Computed values

compound; space group; method; avg. NN distance at the Ta site (5 neighbors) [Å]
Ta6C5; C2/m, #12; r²SCAN; 2.211